{"formula": "Sr₂MnGaO₅", "sg": "#46", "xc": "r²SCAN+U and HSE06", "C11 [GPa]": 183, "C12 [GPa]": 106, "C13 [GPa]": 92.4, "C22 [GPa]": 195, "C23 [GPa]": 67.6, "C33 [GPa]": 227}
{"formula": "La₅Y₃O₁₂", "sg": "#24", "xc": "r²SCAN", "C11 [GPa]": 180, "C12 [GPa]": 98.4, "C13 [GPa]": 100, "C22 [GPa]": 177, "C23 [GPa]": 99.1, "C33 [GPa]": 184}